{"compound": "Cu1 In1 Ir1 Ta1", "space_group": "F-43m, cubic", "method": "optPBE-vdW", "remark": "doubtful: the gap is so narrow that the bands may be inverted", "electron effective mass m* [m0]": 1.08}